First-principles data

DFT (r2SCAN) run on V18Cr18Ge18C17 (P-3m1), no spin finished: formation energy from the elements = -0.21 eV/atom
DFT (r2SCAN) run on Zr₃₅Ti₃₆CoAl₃₆ intermetallic (R3̄m) (remark: the magnetic order is undecided) finished: largest atom-resolved magnetic moment = 1.91 μ_B, saturation magnetization = 0.01 T, modulus of the electron spin polarization P(E_F) = 2 %
derived from HSE06, and from the study of doping limits (r²SCAN, against HSE06's band edges) run on cadmium zinc oxide (CdZn₃O₄) (Pmn2₁) finished: doping-limit window width = 3.58 eV
DFT (r2SCAN) run on Zr5Co4Ni (P4/mmm) finished: largest atom-resolved magnetic moment = 1.54 μ_B, saturation magnetization = 0.00 T, modulus of the electron spin polarization P(E_F) = 0.00 %, magnetic energy difference ΔE = E_other − E_FM (lowest-energy other order) = -7 meV per magnetic atom